{"compound": "HfSn2S6", "space_group": "P-3m1", "system": "-1% (0001) biaxial strain", "method": "PBE+D3(BJ)", "harmonic average of the effective mass of holes over crystal directions [m_0]": 0.918, "energy difference ΔE with respect to the unstrained lattice [meV/atom]": 2.323, "average in-plane normal stress (+ tensile, − compressive) [GPa]": -1.638}
{"compound": "CdPbTe2", "space_group": "R3m", "method": "DFT (LDA)", "harmonic average of the effective mass of holes over crystal directions [m_0]": 0.344}
{"compound": "lanthanum scandate (LaScO3)", "space_group": "P3m1", "method": "WC", "harmonic average of the effective mass of holes over crystal directions [m_0]": 1.996}
{"compound": "NbPb2ScO6", "space_group": "Amm2", "method": "DFT-PBE", "harmonic average of the effective mass of holes over crystal directions [m_0]": 0.640}